DFT results

Calculations on ZrRb2ClI4Br in I4mm, No. 107 with r2SCAN yield a heat of formation of -1.76 eV per atom.

Calculations on InSc2Mg in Pmmm, No. 47 with MS2 yield a heat of formation of -0.31 eV per atom.

With PET-MAD-S 1.6 (machine-learned potential), we obtain for ZnCu2SiS2Te2 in C2, No. 5 a heat of formation of -0.44 eV per atom.

Calculations on Zn2PtSi in P63/mmc, No. 194 with BEEF-vdW yield a heat of formation of -0.26 eV per atom.

Calculations on HgSn3Pb2Te6 in Cm, No. 8 with vdW-DF-cx (remark: doubtful: it includes the strain energy of another functional's geometry) yield a heat of formation of -0.31 eV per atom.

With r2SCAN+D4, we obtain for KSbTe2 in R3m, No. 160 a heat of formation of -0.59 eV per atom.

Calculations on CaHfPt2Sn in I-4m2 with PET-OMat-S (machine-learned potential) yield a heat of formation of -0.84 eV per atom.

With HSE06, we obtain for Sr2Ag2AsPO8 in Amm2 a heat of formation of -1.99 eV per atom.